Formula	System	Theory	Remark	I$_{IR}$ per cell (in-plane, x + y) [km/mol]
amorphous SiO$_2$ surface model (OH coverage = 4.1 nm⁻²)	band of the symmetric N-C stretch of CH3 bonded to N (one mode per cell) at the reacting site before the step O-H* + O-SiMe2(NMe2)* → (O)2SiMe2* + HNMe2 (earlier: SiMe2(NMe2)2 binds at O-H and loses NMe2 as HNMe2), 1.5 nm² cell	PBEsol	not checked against measurements; one small patch, and a learned potential made the glass; rough, from few k-points	86